With r2SCAN+rVV10, we obtain for rhombohedral ordered Cs2.5Na0.5As (R-3m, No. 166) a volume per atom of 42.3 Å^3/atom.